{"compound": "CaCu2Si", "space_group": "P63/mmc", "method": "DFT (PBEsol)", "average DOS within approximately ±0.2 eV of the Fermi level [states/eV per atom]": 0.362, "Hill shear modulus [GPa]": 41.66, "E_VRH [GPa]": 105.1, "elastic stiffness c11 [GPa]": 191.2, "elastic stiffness c12 [GPa]": 67.76, "elastic stiffness c13 [GPa]": 21.74}
{"compound": "Al7Cu", "space_group": "P4/mmm", "system": "keeping the AgAl7 lattice", "method": "DFT (r2SCAN)", "phonon resistivity ρ_ph perpendicular to c at T = 300 K [μΩ-cm]": 4.931, "phonon-limited resistivity along the c axis at 300 K [μΩ-cm]": 5.814, "electron-phonon coupling constant λ": 0.517, "300 K electron mean free path [nm]": 12.79}